Formula, Space group, Case, Method, Remark, Mean Fermi velocity [×10⁵ m/s]
tetragonal Nb2OsB2, No. 128, geometry optimized at the r²SCAN level, HSE06, -, 3.94
famatinite (Cu3SbS4), -, geometry optimized at the r²SCAN level, r²SCAN, "it has a gap, or nearly one, in some functional, so may be no metal", 2.51
SrPt5, P6/mmm, r2SCAN structure, LAK, -, 6.06
hexagonal YNiAl, No. 189, geometry optimized at the r²SCAN level, LAK, -, 4.13
NbTe4, P4/mcc, r2SCAN structure, PBEsol, "without dispersion, so weakly bound layers or chains may lie too far apart", 4.41
Hf2InC MAX phase, No. 194, geometry optimized at the r²SCAN level, PBEsol, -, 6.80
cubic Sr4Bi3, No. 220, geometry optimized at the r²SCAN level, LAK, "without dispersion, so weakly bound layers or chains may lie too far apart", 2.53
tetragonal PtPb4, No. 125, geometry optimized at the r²SCAN level, r²SCAN, -, 7.40
SnNbS2, P63/mmc, r2SCAN structure, LAK, -, 9.12
C15 ScIr2, No. 227, geometry optimized at the r²SCAN level, r2SCAN with spin–orbit coupling, the lattice has imaginary phonons at 295 K in one or more functionals, 2.49
tetragonal Zr4NiP, No. 124, geometry optimized at the r²SCAN level, HSE06, -, 3.33
RhBi3, Pnma, "r2SCAN structure, axes b < a < c", LAK, "without dispersion, so weakly bound layers or chains may lie too far apart", 5.05
monoclinic BaRh2Si2, No. 14, "r²SCAN geometry, b < c < a setting", r2SCAN with spin–orbit coupling, -, 3.69
rocksalt SnP, -, geometry optimized at the r²SCAN level, PBEsol, -, 14.2
orthorhombic W2NiB2, No. 71, "r2SCAN-relaxed structure, a < b < c", PBEsol, -, 4.15
cubic Y3PbC, No. 221, geometry optimized at the r²SCAN level, LAK, -, 4.56
rhombohedral Ba2Mg17, No. 166, geometry optimized at the r²SCAN level, LAK, -, 4.93
orthorhombic Ni2SnP, No. 62, "r²SCAN geometry, b < c < a setting", HSE06, -, 8.55
MoNiP8, P-31c, r2SCAN structure, r2SCAN with spin–orbit coupling, -, 3.17
hexagonal Rh6Sn5B2, No. 189, geometry optimized at the r²SCAN level, r2SCAN with spin–orbit coupling, -, 5.63
tetragonal Ta5Ge3, No. 140, geometry optimized at the r²SCAN level, r²SCAN, -, 3.46
hexagonal Bi2Ta3S6, No. 193, geometry optimized at the r²SCAN level, PBEsol, -, 4.34
orthorhombic Li4La3Ge4, No. 71, "r2SCAN-relaxed structure, a < b < c", LAK, -, 4.57
D019 MoRh3, -, geometry optimized at the r²SCAN level, r2SCAN with spin–orbit coupling, -, 4.28